Be2SnGeSb4 (I-4, No. 82)
functional: strained cells' stresses (r2SCAN)
longitudinal (P-wave) modulus fed into AMSET: 104 GPa

Mg3V2O8 (Cmce)
functional: strained cells' stresses (r2SCAN)
longitudinal (P-wave) modulus fed into AMSET: 215 GPa

La2GeCl2 (P-3m1, No. 164), temperature: 900, bands: hse06, carriers: electrons, doping: 19
functional: strained cells' stresses (r2SCAN+rVV10)
longitudinal (P-wave) modulus fed into AMSET: 68 GPa

CdAlON (Pmc21)
functional: strained cells' stresses (r2SCAN)
longitudinal (P-wave) modulus fed into AMSET: 225 GPa

CsSb2S4 (P-1)
functional: strained cells' stresses (r2SCAN+rVV10)
longitudinal (P-wave) modulus fed into AMSET: 39 GPa

Na3TeF (Pm-3m), temperature: 900, bands: hse06, carriers: holes, doping: 19
functional: strained cells' stresses (r2SCAN+rVV10)
longitudinal (P-wave) modulus fed into AMSET: 68 GPa

BaInGeH (P3m1, No. 156)
functional: strained cells' stresses (r2SCAN)
longitudinal (P-wave) modulus fed into AMSET: 87 GPa

kesterite Ag2ZnSnTe4
functional: strained cells' stresses (r2SCAN+rVV10)
longitudinal (P-wave) modulus fed into AMSET: 67 GPa

defect chalcopyrite zinc thiogallate (I-4, No. 82)
functional: strained cells' stresses (r2SCAN+rVV10)
longitudinal (P-wave) modulus fed into AMSET: 98 GPa

BiIn2GaS6 (P2_1/m, No. 11)
functional: strained cells' stresses (r2SCAN+rVV10)
longitudinal (P-wave) modulus fed into AMSET: 75 GPa

CuAu-ordered CuGaS2 (P-4m2)
functional: strained cells' stresses (r2SCAN)
longitudinal (P-wave) modulus fed into AMSET: 138 GPa

ordered CuTe0.5Se1.5 (Cc, No. 9)
functional: strained cells' stresses (r2SCAN)
longitudinal (P-wave) modulus fed into AMSET: 68 GPa

ordered Bi2Te1.5S1.5 (R3m, No. 160), temperature: 600, bands: hse06, carriers: holes, doping: 19
functional: strained cells' stresses (r2SCAN+rVV10)
longitudinal (P-wave) modulus fed into AMSET: 58 GPa

Al2SnTe (I-42d)
functional: strained cells' stresses (r2SCAN)
longitudinal (P-wave) modulus fed into AMSET: 82 GPa

TaRhSn (F-43m, No. 216)
functional: strained cells' stresses (r2SCAN)
longitudinal (P-wave) modulus fed into AMSET: 283 GPa

Tl2TiO3 (Pnma, No. 62)
functional: strained cells' stresses (r2SCAN+U)
longitudinal (P-wave) modulus fed into AMSET: 45 GPa